r2SCAN+rVV10 run on CuGaTeSe [Cc, no. 9] finished: elastic constant (C44) = 41.2 GPa, elastic constant (C55) = 41.4 GPa, elastic constant (C66) = 19.2 GPa, elastic constant (C15) = -0.5 GPa, elastic constant (C25) = 0.7 GPa, elastic constant (C35) = -0.4 GPa
r2SCAN+rVV10 run on Sr2MgP2 [Cmc2_1, no. 36] finished: elastic constant (C11) = 107 GPa, elastic constant (C12) = 28.5 GPa, elastic constant (C13) = 29.2 GPa, elastic constant (C22) = 81.8 GPa, elastic constant (C23) = 34.3 GPa, elastic constant (C33) = 69.3 GPa
r2SCAN+U run on MgZn2Ti3O8 [C2/m, no. 12] finished: elastic constant (C11) = 252 GPa, elastic constant (C12) = 112 GPa, elastic constant (C13) = 120 GPa, elastic constant (C22) = 322 GPa, elastic constant (C23) = 113 GPa, elastic constant (C33) = 296 GPa
r2SCAN meta-GGA run on Mn2GaCr3S8 [R-3m, no. 166] finished: elastic constant (C11) = 144 GPa, elastic constant (C12) = 63.5 GPa, elastic constant (C13) = 55.0 GPa, elastic constant (C33) = 154 GPa, elastic constant (C44) = 32.7 GPa, elastic constant (C14) = 9.2 GPa
r2SCAN meta-GGA run on Sc3PdGa5 [P-62m, no. 189] finished: elastic constant (C11) = 187 GPa, elastic constant (C12) = 56.8 GPa, elastic constant (C13) = 71.0 GPa, elastic constant (C33) = 184 GPa, elastic constant (C44) = 87.1 GPa
r2SCAN meta-GGA run on Ba2DyBiO6 [Fm-3m, no. 225] finished: elastic constant (C11) = 263 GPa, elastic constant (C12) = 65.1 GPa, elastic constant (C44) = 65.3 GPa
r2SCAN meta-GGA run on Sc2FeZn3 [R-3m] finished: elastic constant (C11) = 159 GPa, elastic constant (C12) = 59.5 GPa, elastic constant (C13) = 57.3 GPa, elastic constant (C33) = 179 GPa, elastic constant (C44) = 53.1 GPa, elastic constant (C14) = 8.5 GPa
r2SCAN meta-GGA run on Sr3MgZn [Cmcm, no. 63] finished: elastic constant (C44) = 13.6 GPa, elastic constant (C55) = 10.9 GPa, elastic constant (C66) = 13.4 GPa
r2SCAN meta-GGA run on ErFe4Al8 [I4/mmm, no. 139] finished: elastic constant (C11) = 286 GPa, elastic constant (C12) = 37.7 GPa, elastic constant (C13) = 43.0 GPa, elastic constant (C33) = 269 GPa, elastic constant (C44) = 72.7 GPa, elastic constant (C66) = 79.1 GPa
r2SCAN meta-GGA run on Au3In [Pmmn] finished: elastic constant (C44) = 19.1 GPa, elastic constant (C55) = 28.3 GPa, elastic constant (C66) = 27.1 GPa
r2SCAN+rVV10 run on Ag2AsPSe4 [P1, no. 1] finished: elastic constant (C44) = 16.2 GPa, elastic constant (C55) = 18.5 GPa, elastic constant (C66) = 8.3 GPa, elastic constant (C14) = 2.6 GPa, elastic constant (C15) = 2.0 GPa, elastic constant (C16) = -2.7 GPa
r2SCAN meta-GGA run on YMgAgIn [F-43m, no. 216] finished: elastic constant (C11) = 83.7 GPa, elastic constant (C12) = 56.2 GPa, elastic constant (C44) = 40.6 GPa
r2SCAN meta-GGA run on PdPtIn [C2/m, no. 12] finished: elastic constant (C11) = 219 GPa, elastic constant (C12) = 157 GPa, elastic constant (C13) = 118 GPa, elastic constant (C22) = 232 GPa, elastic constant (C23) = 131 GPa, elastic constant (C33) = 262 GPa
r2SCAN meta-GGA run on SrBiO2F [P21/m] finished: elastic constant (C44) = 31.2 GPa, elastic constant (C55) = 13.5 GPa, elastic constant (C66) = 26.4 GPa, elastic constant (C15) = -5.9 GPa, elastic constant (C25) = -10.6 GPa, elastic constant (C35) = -17.8 GPa
r2SCAN meta-GGA run on Y2WCrSi2C [Cm, no. 8] finished: elastic constant (C11) = 260 GPa, elastic constant (C12) = 91.1 GPa, elastic constant (C13) = 66.2 GPa, elastic constant (C22) = 198 GPa, elastic constant (C23) = 93.8 GPa, elastic constant (C33) = 247 GPa
r2SCAN+U+rVV10 run on MnTiF6·6H2O [R-3, no. 148] finished: elastic constant (C15) = -0.4 GPa
r2SCAN+rVV10 run on NiRhTe4 [P2/m, no. 10] finished: elastic constant (C44) = 36.9 GPa, elastic constant (C55) = 21.2 GPa, elastic constant (C66) = 21.0 GPa, elastic constant (C15) = -1.8 GPa, elastic constant (C25) = 8.3 GPa, elastic constant (C35) = -9.1 GPa
r2SCAN meta-GGA run on CaSc5S6 [C2/m, no. 12] finished: elastic constant (C11) = 171 GPa, elastic constant (C12) = 51.5 GPa, elastic constant (C13) = 68.4 GPa, elastic constant (C22) = 172 GPa, elastic constant (C23) = 72.0 GPa, elastic constant (C33) = 152 GPa
r2SCAN meta-GGA run on SrLaSi4 [I-4m2, no. 119] finished: elastic constant (C11) = 114 GPa, elastic constant (C12) = 39.5 GPa, elastic constant (C13) = 38.2 GPa, elastic constant (C33) = 181 GPa, elastic constant (C44) = 51.0 GPa, elastic constant (C66) = 42.3 GPa
r2SCAN meta-GGA run on Y3RhPd2In2Sn [Amm2, no. 38] finished: elastic constant (C11) = 118 GPa, elastic constant (C12) = 83.8 GPa, elastic constant (C13) = 83.1 GPa, elastic constant (C22) = 153 GPa, elastic constant (C23) = 79.9 GPa, elastic constant (C33) = 146 GPa
r2SCAN meta-GGA run on PtSc6S4 [Cmcm, no. 63] finished: elastic constant (C44) = 45.5 GPa, elastic constant (C55) = 58.6 GPa, elastic constant (C66) = 80.4 GPa
r2SCAN meta-GGA run on YPd2Sn [P2_1/m, no. 11] finished: elastic constant (C46) = 1.8 GPa
r2SCAN meta-GGA run on TiV3Mo3 [P-1, no. 2] finished: elastic constant (C24) = 4.9 GPa, elastic constant (C25) = -18.2 GPa, elastic constant (C26) = 18.1 GPa, elastic constant (C34) = 6.4 GPa, elastic constant (C35) = 20.4 GPa, elastic constant (C36) = -13.6 GPa
r2SCAN meta-GGA run on CaTi2O5 [Cmcm, no. 63] finished: elastic constant (C44) = 101 GPa, elastic constant (C55) = 47.2 GPa, elastic constant (C66) = 32.6 GPa
r2SCAN meta-GGA run on Y8CuZn2 [C2/m, no. 12] finished: elastic constant (C44) = 38.7 GPa, elastic constant (C55) = 8.2 GPa, elastic constant (C66) = 36.1 GPa, elastic constant (C15) = 0.1 GPa, elastic constant (C25) = 1.7 GPa, elastic constant (C35) = -6.4 GPa
r2SCAN+U run on Ba2Co9O14 [R-3, no. 148] finished: elastic constant (C11) = 289 GPa, elastic constant (C12) = 119 GPa, elastic constant (C13) = 75.0 GPa, elastic constant (C33) = 300 GPa, elastic constant (C44) = 25.9 GPa, elastic constant (C14) = 12.7 GPa
r2SCAN meta-GGA run on CoRuZnSn [F-43m, no. 216] finished: elastic constant (C11) = 234 GPa, elastic constant (C12) = 127 GPa, elastic constant (C44) = 98.3 GPa
r2SCAN meta-GGA run on Li3CuO3 [P4_2/mnm, no. 136] finished: elastic constant (C11) = 126 GPa, elastic constant (C12) = 69.7 GPa, elastic constant (C13) = 62.9 GPa, elastic constant (C33) = 132 GPa, elastic constant (C44) = 32.4 GPa, elastic constant (C66) = 69.8 GPa
r2SCAN meta-GGA run on Zr2CoBi [P2_1/m, no. 11] finished: elastic constant (C46) = 12.2 GPa
r2SCAN meta-GGA run on TbRhGe2 [Immm] finished: elastic constant (C44) = 60.8 GPa, elastic constant (C55) = 37.0 GPa, elastic constant (C66) = 57.7 GPa
r2SCAN+rVV10 run on beta-ReCl4 [P2/c] finished: elastic constant (C11) = 71.3 GPa, elastic constant (C12) = 8.9 GPa, elastic constant (C13) = 10.4 GPa, elastic constant (C22) = 23.9 GPa, elastic constant (C23) = 7.0 GPa, elastic constant (C33) = 26.6 GPa
r2SCAN meta-GGA run on ZrTi2Pd9 [P4/mmm, no. 123] finished: elastic constant (C11) = 281 GPa, elastic constant (C12) = 149 GPa, elastic constant (C13) = 151 GPa, elastic constant (C33) = 280 GPa, elastic constant (C44) = 111 GPa, elastic constant (C66) = 111 GPa